Computed values

At the r2SCAN+D4 level, ordered Ga0.25Al0.75Sb (space group Pmm2, orthorhombic) shows a formation energy of -0.2 eV per atom.
According to rev-vdW-DF2, Ti4CuAlN2 (space group P-6m2, hexagonal) (remark: doubtful: it includes the strain energy of another functional's geometry) has a formation energy of -1.2 eV per atom.
According to r2SCAN+D3(BJ)+SOC, CaZnSi2 (space group R-3m, rhombohedral) has a formation energy of -0.1 eV per atom.
At the SOGGA level, RbK3AuICl2 (space group Pm) (remark: doubtful: it includes the strain energy of another functional's geometry) shows a formation energy of -1.3 eV per atom.
According to r2SCAN, KTlH2Cl4 (space group I422, tetragonal) has a formation energy of -1.2 eV per atom.
According to HSE06, ZnTiF6 (space group P-1, triclinic) (remark: doubtful: it includes the strain energy of another functional's geometry) has a formation energy of -3.2 eV per atom.
According to WC, BeAl2Te3Se (space group P1, triclinic) (remark: doubtful: it includes the strain energy of another functional's geometry) has a formation energy of -0.5 eV per atom.
At the MACE-MPA-0 (machine-learned potential) level, Ni4In5Sn3 (space group P-43m) shows a formation energy of -0.2 eV per atom.
According to mBEEF, Ag8BC3 (space group Pm-3m, cubic) has a formation energy of 1.3 eV per atom.
At the LDA level, Al4Sn (space group I4/m) shows a formation energy of 0.1 eV per atom.
At the HSE06 level, ordered In0.75Al0.25P0.25Sb0.75 (space group R3m, rhombohedral) shows a formation energy of -0.2 eV per atom.
At the TPSS level, IrW3O8 (space group Immm, orthorhombic) (remark: doubtful: it includes the strain energy of another functional's geometry) shows a formation energy of -1.5 eV per atom.